First-principles data

half-Heusler IrSbZr, temperature: 300 K; r2SCAN meta-GGA; third-order anharmonic force in classically sampled thermal configurations as a percent of the harmonic force 12; percentage contribution of four-phonon processes to the scattering of heat-carrying phonons 6; percentage of lattice thermal conductivity from wave-like tunnelling 0.00
LuO4Y (Cm), temperature: 300 K; r2SCAN meta-GGA; third-order anharmonic force in classically sampled thermal configurations as a percent of the harmonic force 17; percentage contribution of four-phonon processes to the scattering of heat-carrying phonons 3; percentage of lattice thermal conductivity from wave-like tunnelling 1
O6PtSrW (P312), temperature: 300 K; r2SCAN meta-GGA; third-order anharmonic force in classically sampled thermal configurations as a percent of the harmonic force 16; percentage contribution of four-phonon processes to the scattering of heat-carrying phonons 4; percentage of lattice thermal conductivity from wave-like tunnelling 4
beta-B4CoO7, temperature: 600 K; r²SCAN+U; third-order anharmonic force in classically sampled thermal configurations as a percent of the harmonic force 14; percentage contribution of four-phonon processes to the scattering of heat-carrying phonons 8; percentage of lattice thermal conductivity from wave-like tunnelling 12
orthorhombic O7Pb2Sb2 (Ima2), temperature: 300 K; r2SCAN meta-GGA; third-order anharmonic force in classically sampled thermal configurations as a percent of the harmonic force 14; percentage contribution of four-phonon processes to the scattering of heat-carrying phonons 15; percentage of lattice thermal conductivity from wave-like tunnelling 31
Ag3SSe3V (R3m), temperature: 300 K; r²SCAN+rVV10; third-order anharmonic force in classically sampled thermal configurations as a percent of the harmonic force 22; percentage contribution of four-phonon processes to the scattering of heat-carrying phonons 45; percentage of lattice thermal conductivity from wave-like tunnelling 7
In2SiO5 (Pnnm), at 300 K; r2SCAN meta-GGA; third-order anharmonic force in classically sampled thermal configurations as a percent of the harmonic force 15; percentage contribution of four-phonon processes to the scattering of heat-carrying phonons 7; percentage of lattice thermal conductivity from wave-like tunnelling 4
Cs2S (Pnma), temperature: 300 K; r²SCAN+rVV10; third-order anharmonic force in classically sampled thermal configurations as a percent of the harmonic force 27; percentage contribution of four-phonon processes to the scattering of heat-carrying phonons 18; percentage of lattice thermal conductivity from wave-like tunnelling 23
YSc2N3 (P-3m1), at 600 K; r2SCAN meta-GGA; third-order anharmonic force in classically sampled thermal configurations as a percent of the harmonic force 15; percentage contribution of four-phonon processes to the scattering of heat-carrying phonons 11; percentage of lattice thermal conductivity from wave-like tunnelling 8
K2Li2Se4U (C2/m), temperature: 300 K; r²SCAN+rVV10; third-order anharmonic force in classically sampled thermal configurations as a percent of the harmonic force 23; percentage contribution of four-phonon processes to the scattering of heat-carrying phonons 11; percentage of lattice thermal conductivity from wave-like tunnelling 5
CrGaO6Sb (P42nm), temperature: 300 K; r²SCAN+U; third-order anharmonic force in classically sampled thermal configurations as a percent of the harmonic force 13; percentage contribution of four-phonon processes to the scattering of heat-carrying phonons 3; percentage of lattice thermal conductivity from wave-like tunnelling 3
In3LaTe6Y2 (C2/m), temperature: 300 K; r²SCAN+rVV10; third-order anharmonic force in classically sampled thermal configurations as a percent of the harmonic force 23; percentage contribution of four-phonon processes to the scattering of heat-carrying phonons 15; percentage of lattice thermal conductivity from wave-like tunnelling 15